DFT results

With PBE0@PBE, we obtain for the point defect Mg<sub>Zn</sub> (site 3 of 5) in CdO<sub>6</sub>Zn<sub>5</sub> (P3m1) (20% Mg doping) a calculated largest gap near E<sub>F</sub> of 2.908 eV and a calculated energy of the lowest unoccupied state relative to the highest occupied state of 2.908 eV.